[r2SCAN] Au6Zn8Ga (R-3, No. 148): modulus of rigidity (G) = 28.7 GPa, Young modulus = 79.2 GPa, Poisson's ratio σ = 0.38, theoretical density = 11.4 g/cm³, bulk modulus −V(∂P/∂V) = 110 GPa, elastic anisotropy index Aᵁ = 0.58
[r2SCAN+U] CaWF5 (C2/c, No. 15): modulus of rigidity (G) = 22.2 GPa, Young modulus = 60.4 GPa, Poisson's ratio σ = 0.36, theoretical density = 4.74 g/cm³, bulk modulus −V(∂P/∂V) = 67.8 GPa, elastic anisotropy index Aᵁ = 20
[r2SCAN] AgMnCrS4 (Imma, No. 74): modulus of rigidity (G) = 26.9 GPa, Young modulus = 73.0 GPa, Poisson's ratio σ = 0.35, theoretical density = 4.37 g/cm³, bulk modulus −V(∂P/∂V) = 83.6 GPa, elastic anisotropy index Aᵁ = 0.38
[r2SCAN+rVV10] MgIn2Bi2 (Cm, No. 8): modulus of rigidity (G) = 7.1 GPa, Young modulus = 19.8 GPa, Poisson's ratio σ = 0.39, theoretical density = 7.35 g/cm³, bulk modulus −V(∂P/∂V) = 22.2 GPa, elastic anisotropy index Aᵁ = 4.6
[r2SCAN+U] CaYCr2O8 (F222, No. 22): modulus of rigidity (G) = 42.0 GPa, Young modulus = 112 GPa, Poisson's ratio σ = 0.33, theoretical density = 3.76 g/cm³, bulk modulus −V(∂P/∂V) = 110 GPa, elastic anisotropy index Aᵁ = 2.7
[r2SCAN] ZrRhPdZn (I-4m2, No. 119): modulus of rigidity (G) = 61.2 GPa, Young modulus = 164 GPa, Poisson's ratio σ = 0.34, theoretical density = 9.68 g/cm³, bulk modulus −V(∂P/∂V) = 174 GPa, elastic anisotropy index Aᵁ = 1.1
[r2SCAN] Mg2Pd3Zn3 (Pmmm): modulus of rigidity (G) = 32.8 GPa, Young modulus = 89.6 GPa, Poisson's ratio σ = 0.37, theoretical density = 7.86 g/cm³, bulk modulus −V(∂P/∂V) = 111 GPa, elastic anisotropy index Aᵁ = 6.4
[r2SCAN] V2Co9Al (P4/mmm, No. 123): modulus of rigidity (G) = 81.6 GPa, Young modulus = 215 GPa, Poisson's ratio σ = 0.32, theoretical density = 8.29 g/cm³, bulk modulus −V(∂P/∂V) = 197 GPa, elastic anisotropy index Aᵁ = 5.0
[r2SCAN] NiPdSi2 (Pmc21): modulus of rigidity (G) = 77.0 GPa, Young modulus = 201 GPa, Poisson's ratio σ = 0.31, theoretical density = 6.90 g/cm³, bulk modulus −V(∂P/∂V) = 172 GPa, elastic anisotropy index Aᵁ = 1.5
[r2SCAN] YbPdF4 (I4/mcm, No. 140): modulus of rigidity (G) = 36.2 GPa, Young modulus = 97.5 GPa, Poisson's ratio σ = 0.34, theoretical density = 7.21 g/cm³, bulk modulus −V(∂P/∂V) = 104 GPa, elastic anisotropy index Aᵁ = 0.22
[r2SCAN] CaFeRuSi2 (I-4m2, No. 119): modulus of rigidity (G) = 68.4 GPa, Young modulus = 173 GPa, Poisson's ratio σ = 0.26, theoretical density = 5.17 g/cm³, bulk modulus −V(∂P/∂V) = 121 GPa, elastic anisotropy index Aᵁ = 0.23
[r2SCAN+rVV10] Tl3TaS4 (I-43m, No. 217): modulus of rigidity (G) = 6.9 GPa, Young modulus = 19.2 GPa, Poisson's ratio σ = 0.38, theoretical density = 6.84 g/cm³, bulk modulus −V(∂P/∂V) = 27.7 GPa, elastic anisotropy index Aᵁ = 11
[r2SCAN] YScGa3 (Cmcm, No. 63): modulus of rigidity (G) = 59.2 GPa, Young modulus = 143 GPa, Poisson's ratio σ = 0.21, theoretical density = 5.54 g/cm³, bulk modulus −V(∂P/∂V) = 80.0 GPa, elastic anisotropy index Aᵁ = 0.22
[r2SCAN+rVV10] NiPt2Se6 (C2/m, No. 12): modulus of rigidity (G) = 20.5 GPa, Young modulus = 52.6 GPa, Poisson's ratio σ = 0.28, theoretical density = 7.86 g/cm³, bulk modulus −V(∂P/∂V) = 26.8 GPa, elastic anisotropy index Aᵁ = 7.3
[r2SCAN] CaYPdAu (Amm2, No. 38): modulus of rigidity (G) = 25.4 GPa, Young modulus = 68.2 GPa, Poisson's ratio σ = 0.34, theoretical density = 7.63 g/cm³, bulk modulus −V(∂P/∂V) = 70.4 GPa, elastic anisotropy index Aᵁ = 0.39
[r2SCAN] Zr2Ir2Zn (Immm, No. 71): modulus of rigidity (G) = 41.4 GPa, Young modulus = 115 GPa, Poisson's ratio σ = 0.39, theoretical density = 11.7 g/cm³, bulk modulus −V(∂P/∂V) = 180 GPa, elastic anisotropy index Aᵁ = 1.5
[r2SCAN+rVV10] La4SnAs2S (P2/m, No. 10): modulus of rigidity (G) = 37.5 GPa, Young modulus = 94.6 GPa, Poisson's ratio σ = 0.26, theoretical density = 5.94 g/cm³, bulk modulus −V(∂P/∂V) = 66.0 GPa, elastic anisotropy index Aᵁ = 1.2
[r2SCAN] TaMn2 (Fd-3m): modulus of rigidity (G) = 102 GPa, Young modulus = 245 GPa, Poisson's ratio σ = 0.20, theoretical density = 11.7 g/cm³, bulk modulus −V(∂P/∂V) = 137 GPa, elastic anisotropy index Aᵁ = 0.01
[r2SCAN] Mg6Al7 (R-3m, No. 166): modulus of rigidity (G) = 25.7 GPa, Young modulus = 67.7 GPa, Poisson's ratio σ = 0.32, theoretical density = 2.24 g/cm³, bulk modulus −V(∂P/∂V) = 61.1 GPa, elastic anisotropy index Aᵁ = 0.44
[r2SCAN] Sc5TaRh6 (Cmmm): modulus of rigidity (G) = 31.9 GPa, Young modulus = 89.6 GPa, Poisson's ratio σ = 0.40, theoretical density = 8.57 g/cm³, bulk modulus −V(∂P/∂V) = 154 GPa, elastic anisotropy index Aᵁ = 3.7
[r2SCAN] Mg3AsN (P4/mbm, No. 127): modulus of rigidity (G) = 78.1 GPa, Young modulus = 184 GPa, Poisson's ratio σ = 0.17, theoretical density = 3.61 g/cm³, bulk modulus −V(∂P/∂V) = 94.0 GPa, elastic anisotropy index Aᵁ = 0.08
[r2SCAN] Ti3IrO (Cmcm, No. 63): modulus of rigidity (G) = 95.3 GPa, Young modulus = 248 GPa, Poisson's ratio σ = 0.30, theoretical density = 8.71 g/cm³, bulk modulus −V(∂P/∂V) = 207 GPa, elastic anisotropy index Aᵁ = 0.32
[r2SCAN] KLi6TaO6 (R-3m, No. 166): modulus of rigidity (G) = 54.5 GPa, Young modulus = 139 GPa, Poisson's ratio σ = 0.27, theoretical density = 4.27 g/cm³, bulk modulus −V(∂P/∂V) = 103 GPa, elastic anisotropy index Aᵁ = 1.3
[r2SCAN] RhPd2Pt (P63/mmc, No. 194): modulus of rigidity (G) = 74.0 GPa, Young modulus = 199 GPa, Poisson's ratio σ = 0.34, theoretical density = 14.3 g/cm³, bulk modulus −V(∂P/∂V) = 211 GPa, elastic anisotropy index Aᵁ = 0.42
[r2SCAN] CaMgPt (P-62m, No. 189): modulus of rigidity (G) = 32.7 GPa, Young modulus = 84.5 GPa, Poisson's ratio σ = 0.29, theoretical density = 6.66 g/cm³, bulk modulus −V(∂P/∂V) = 68.2 GPa, elastic anisotropy index Aᵁ = 0.23
[r2SCAN+rVV10] La4SnTeSe2 (Imma, No. 74): modulus of rigidity (G) = 34.3 GPa, Young modulus = 87.2 GPa, Poisson's ratio σ = 0.27, theoretical density = 6.35 g/cm³, bulk modulus −V(∂P/∂V) = 63.2 GPa, elastic anisotropy index Aᵁ = 2.1
[r2SCAN+rVV10] SrAgScTe2Se (Cmcm): modulus of rigidity (G) = 26.6 GPa, Young modulus = 67.6 GPa, Poisson's ratio σ = 0.27, theoretical density = 5.90 g/cm³, bulk modulus −V(∂P/∂V) = 49.1 GPa, elastic anisotropy index Aᵁ = 0.09
[r2SCAN] Pd3Pt3Sn2 (Pmmm, No. 47): modulus of rigidity (G) = 68.4 GPa, Young modulus = 184 GPa, Poisson's ratio σ = 0.34, theoretical density = 14.7 g/cm³, bulk modulus −V(∂P/∂V) = 193 GPa, elastic anisotropy index Aᵁ = 0.25
[r2SCAN] Ba3MgGe2O8 (P-3m1): modulus of rigidity (G) = 52.2 GPa, Young modulus = 132 GPa, Poisson's ratio σ = 0.27, theoretical density = 5.61 g/cm³, bulk modulus −V(∂P/∂V) = 94.0 GPa, elastic anisotropy index Aᵁ = 0.57
[r2SCAN] LaIr6Ge4 (P-6m2, No. 187): modulus of rigidity (G) = 96.7 GPa, Young modulus = 254 GPa, Poisson's ratio σ = 0.31, theoretical density = 14.9 g/cm³, bulk modulus −V(∂P/∂V) = 226 GPa, elastic anisotropy index Aᵁ = 0.01
[r2SCAN] Ru2TiGa (P4/mmm, No. 123): modulus of rigidity (G) = 102 GPa, Young modulus = 267 GPa, Poisson's ratio σ = 0.31, theoretical density = 9.58 g/cm³, bulk modulus −V(∂P/∂V) = 231 GPa, elastic anisotropy index Aᵁ = 0.05
[r2SCAN+rVV10] InMo3Se3 (P63/m, No. 176): modulus of rigidity (G) = 24.8 GPa, Young modulus = 63.0 GPa, Poisson's ratio σ = 0.27, theoretical density = 6.92 g/cm³, bulk modulus −V(∂P/∂V) = 34.8 GPa, elastic anisotropy index Aᵁ = 3.7